compound  symmetry  case  theory  remark  result
clean nickel (111) surface  -  ordered monolayer of the alkyne C8H6 (R-C≡CH → RCC* + ½ H2, R = phenyl), 3.21 molecules per nm², 1 per cell  BEEF-vdW on rev-vdW-DF2 geometries  not checked against measurements; uncertain by about 0.2 μB  ΔM_spin of the FM slab upon adsorption -1.2 μB per molecule
hydroxylated (101) face of α-cristobalite SiO2 with 4.9 OH nm⁻² present as single silanols  -  band of the rock of CH3 bonded to Ga (the lower in wavenumber of 2 such; 2 modes per cell) at the reacting site after the step Hf-O-H* + GaMe3 → Hf-O-GaMe2* + CH4 (earlier: HfCl4 binds at O-H and loses Cl as HCl, then H2O replaces the grafted group's Cl with OH, releasing HCl (three times)), 1.6 nm² cell  r2SCAN+rVV10  such values missed their lab check in r2SCAN+rVV10; the product may have lower forms  intensity-weighted band center in the harmonic approximation 691 1/cm; harmonic frequency with H replaced by D 520 1/cm
RhCl(PF3)2* fragmentation step giving RhCl(PF3)* + PF3* on an Rh(211) slab  -  -  rev-vdW-DF2  this method puts whole depositions too far uphill; a bond is so stretched that an adsorbate may be little more than its pieces  reaction energy relative to isolated adsorbed species, without coadsorbate interactions -0.53 eV
adsorbed CH3N(CH2)CH2CH2N(CH3)CH3 on CoAl(110) (mixed Al/Co termination, AlCl precoverage 4.4 nm⁻²)  -  0.91 nm² cell  RPBE//rev-vdW-DF2  the same calculation in rev-vdW-DF2 missed its lab check on clean surfaces  formation energy relative to CH4(g), NH3(g) and H2(g) 8.14 eV; adsorption energy relative to that on the clean surface (positive = destabilized) 0.32 eV
aqueous-phase ligand exchange [Au(C3H4N2)(OH)] + C3H3N2⁻ ⇌ [Au(C3H3N2)2]⁻ + H2O  -  ligand, in any protonation state: imidazole  r2SCAN-D4/SMD//B3LYP-D4 with 12 explicit outer waters  the same calculation in ωB97M-V/SMD missed its lab check; the method's mean absolute error on like measurements is 2.9 log units  log stability constant (log₁₀ K) at 25 °C 9.7
clean, distorted cubic TaN(100) surface  -  C atom (in C2H6N; bonded to 3 H and N; one of 2 alike) of reacted Sn(NMe2)4 (split into C6H18N3Sn (on Ta) and C2H6N (on Ta)), coverage 0.65 per nm²  r2SCAN on r2SCAN+rVV10 geometries  the thin slab distorts; the surface is metastable, as it has a lower form; other products may be lower  ground-state Bader charge of C 0.37 e; net Bader charge of the core-ionized carbon atom, core-hole charge included -0.75 e; adsorbate's uptake of Bader electrons in response to core ionisation (overstates the charge transfer) 0.48; initial-state ΔBE(C 1s) range across like atoms (max − min) 0.13 eV
alpha-tin monoxide  No. 129  complex formed by a F dopant on an O site and an In dopant on a Sn site, charge 0, atom: In with 3 O at 2.30 to 2.44 Å and 1 F at 2.51 Å, part of the defect  r2SCAN  -  ground-state Bader charge of In 0.81 e
the aqueous oxidation of the Ge-Ge bond of Ge(OH)3-GeH3 (a cluster model of germanium) by H2O2 with NH3  -  3 further explicit waters, etchant at 1 mol/L, its parts already together, multistep oxidation  r2SCAN-D4/SMD//B3LYP-D4  this method missed its lab check; ωB97M-V's barriers for Ge and SiGe are far above those from measured etch rates  largest free energy barrier at 25 °C measured from the reactants or any preceding minimum 47.2 kJ/mol; per-bond log10 TST rate (rate in s⁻¹) for 1 M preassociated etchant at T = 25 °C 4.5